Calculated properties

When zinc-blende CuCl (F-43m) is calculated with DFT (LDA), the maximum zone-centre phonon frequency ω_max of the modelled cell is 271.8 cm^-1.

When a (001) slab of tetragonal TaHfSi (#139) (21.7 Å film) is calculated with TASK, the E_vac − E_F is 2.6 eV.

We ran DFT (r2SCAN) on the neutral Al vacancy (site 1 of 2) in monoclinic AlGa2P3 (#6) (24-atom cell) (remark: doubtful: the moment doesn't fit the electron count, so bands are partly filled on this k-mesh) and found that its total magnetization of the cell is 1.406 μ_B and its maximum spin magnetic moment on a single atom is 0.245 μ_B.

We ran DFT (r2SCAN) on the neutral Yb vacancy in cubic HgYb (#221) (32-atom cell) and found that its average outward breathing displacement of the defect's nearest neighbours is 0.000 Å and its largest host-atom relaxation distance is 0.060 Å.

We ran HISS on a neutral La vacancy in LaCu4AsP2 (P4/nmm) (32-atom cell) and found that its near-Fermi-level density of states (DOS, window half-width ≈ 0.4 eV) is 0.206 states/eV per atom.

When substitutional La on the Sc site in tetragonal SnTiSc2N (#123) (1 in 12) is calculated with DFT (r2SCAN), the substitutional energy is 1.4 eV.

When the neutral Al vacancy (14-fold site) in rhombohedral Al4NiIrRu2 (#166) (32-atom cell, from the pure elements) is calculated with DFT (r2SCAN), the E_f is 4.0 eV.

When Sc substituting for Pt in Pt2Sn3 (P63/mmc) (25% Sc) is calculated with vdW-DF3-opt1, the near-Fermi-level density of states (DOS, window half-width ≈ 0.4 eV) is 0.412 states/eV per atom.

We ran DFT-PBEsol on the neutral K vacancy (6-fold site) in trigonal NaK3P2O6F2 (#164) (28-atom cell, from the pure elements) and found that its E_f is 5.1 eV.

We ran DFT-PBEsol on a neutral N vacancy (site 7 of 8) in InGa2Al5N8 (P3m1) (64-atom cell) (remark: doubtful) and found that its total magnetization of the cell is 0.500 μ_B and its maximum spin magnetic moment on a single atom is 0.027 μ_B.

When a (001) slab of orthorhombic CuMo5Nb6 (#71) (20.2 Å film) is calculated with DFT (r2SCAN), the γ_surf is 2.8 J/m2.

We ran MACE-MPA-0+D3(BJ) (machine-learned potential) on tetragonal MgCs2Cl4 (#139) and found that its E_f is -2.2 eV atom⁻¹.

When tetragonal CuFe2Zr3 (#123) is calculated with DFT-PBEsol, the near-Fermi-level density of states (DOS, window half-width ≈ 0.2 eV) is 0.739 states/eV per atom, the modulus of rigidity (Hill average) is 51.33 GPa, the aggregate Young's modulus Y (VRH) is 138.8 GPa, the C11 is 254.4 GPa, the C12 is 109.8 GPa and the C13 is 110.4 GPa.

We ran MACE-MPA-0 (machine-learned potential) on a neutral Al antisite on the Mn site in tetragonal Al2MnTi (#123) (32-atom cell, from the pure elements) and found that its E_f is 0.5 eV.

We ran DFT-PBEsol on Mg substituting for Fe in RbFeS2 (Immm) (1 in 8) and found that its substitutional energy is 0.1 eV.

We ran HISS on substitutional Zn on the Si site (next to 6 Ni and 2 Si) in monoclinic Ni3PtSi4 (#11) (1 in 16) and found that its near-Fermi-level density of states (DOS, window half-width ≈ 0.4 eV) is 0.177 states/eV per atom.

When cubic Sn6SiO8 (#216) is calculated with SevenNet-0 (machine-learned potential), the E_f is -1.6 eV atom⁻¹.

When a neutral Ta antisite on the Rh site in tetragonal RhRu2Ta (#123) (32-atom cell) is calculated with DFT (r2SCAN), the average outward breathing displacement of the defect's nearest neighbours is 0.034 Å and the largest host-atom relaxation distance is 0.135 Å.

We ran DFT (r2SCAN) on monoclinic C2SiGe5 (#6) and found that its mean Si NN distance is 1.889 Å and its mean Ge NN distance is 2.039 Å.

We ran MACE-MPA-0 (machine-learned potential) on a neutral Ga vacancy (9-fold site) in Zr3RhGa5 (P31m) (27-atom cell, from the pure elements) and found that its E_f is 1.6 eV.

When monoclinic IrMnCl6 (#5) is calculated with r2SCAN+rVV10, the atomic volume is 22 Å³ per atom.

We ran SevenNet-0 (machine-learned potential) on monoclinic BiLaO2Te (#11) and found that its modulus of rigidity (Hill average) is 22.58 GPa, its aggregate Young's modulus Y (VRH) is 60.03 GPa, its maximum zone-centre phonon frequency ω_max of the modelled cell is 388.2 cm^-1, its ν_VRH is 0.329, its isotropic aggregate V_P is 3.500 km s⁻¹ and its transverse acoustic velocity v_T in polycrystalline form is 1.765 km s⁻¹.

When a (100) slab of tetragonal NiFeHfSi2 (#119) (7.4 Å film) is calculated with PET-OMat-S (machine-learned potential), the γ_surf is 2.3 J/m2.

We ran DFT-PBEsol on the neutral Se vacancy (5-fold site) in monoclinic Hf2Se3 (#11) (30-atom cell) (remark: doubtful: it relaxed to a cell whose proportions differ from the given one's by over 8%) and found that its near-Fermi-level density of states (DOS, window half-width ≈ 0.4 eV) is 0.503 states/eV per atom.